Calculated properties

crystal, space group, theory, remark, ΔHf [eV/atom]
InRu3Mg2, Cmmm, hybrid DFT (HSE06), -, 0.15
Zn2Cu4Y, I4/mmm, r2SCAN+SOC, -, -0.24
ordered Na0.5Rb0.5SrCl3, R3, PET-OMAD-S (machine-learned potential), -, -2.26
In2PSb, Cm, SevenNet-l3i5 (machine-learned potential), -, -0.16
CsBrF2, R-3m, AM05, -, -1.80
Zn4CaSe5, I-4m2, hybrid DFT (HSE06), -, -1.05
Ti2WSi2, P4/mbm, revTPSS, -, -0.76
Mg2Cd2Se3Te, Pm, SCAN, doubtful: it includes the strain energy of another functional's geometry, -0.98
TaLaCa2O6, R-3, DFT (LDA), doubtful: it includes the strain energy of another functional's geometry, -3.42
RuRh3, Pmmm, rSCAN, doubtful: it includes the strain energy of another functional's geometry, 0.02
Ga2Au5Ag, I4/mmm, hybrid DFT (HSE06), doubtful: it relaxed to a cell whose proportions differ from the given one's by over 8%, -0.07
ordered BeZn0.5Cd0.5Se2, I-4, DFT (r2SCAN), -, -0.84